Simulation summary

a mean-field microkinetic model on rev-vdW-DF2 (worse than guessing on published processes) predicts that thermal (plasma-free) ALD of Ru on Ru(10-15), Ru(chd)(CO)3 + H2O chemistry (doses: 10 Pa for 2 s then 100 Pa for 10 s, with 5 s purges, chd: 1,3-cyclohexadiene) (remark: this model missed its lab check; every site acts as a step edge in the model; the precursor already loosens a ligand as it lands; the model has no sink for the precursor's carbon, so any that stays limits growth; by-products leave only because the model's crowding weakens their binding; unlimited, CVD-like growth from an endless supply of gas, with solid C favoured) has a net Ru growth per cycle at 200 °C of 53 atoms/nm², a net Ru growth per cycle at 300 °C of 14000 atoms/nm² and a net Ru growth per cycle at 400 °C of 4600 atoms/nm².